First-principles data

Q: What does r2SCAN+rVV10 give for the (015) Ni2CrTh4N7 surface (space group Immm)?
A: The work function is 3.28 eV.

Task: estimate the DFT-r2SCAN result for the (101) SrSc2Hf2N5 surface (space group C2/m).
Answer: work function 1.78 eV